First-principles data

At the RPBE level, migration of the complex of substitutional Ru and a vacancy on Rh sites along the Σ3 (112) symmetric tilt grain boundary about [11̄0] in CsCl-structured RhAl (remark: not checked against measurements) shows a ΔE_seg (reference: same defect in bulk RhAl, negative = segregation favored) of -0.03 eV.

At the DFT (r2SCAN) level, diffusion of the interstitial N along the coincidence interface of RhAl(110) with O-terminated α-quartz SiO2(0001) (matched at 10:6 surface cells, rotated by 0°, SiO2 strained by 0.9% and -1.1%) (remark: this method missed its lab check; an idealized interface; metastable, as the host can rebuild around the defect) shows a ΔE_seg (reference: same defect in bulk RhAl, negative = segregation favored) of -3.23 eV.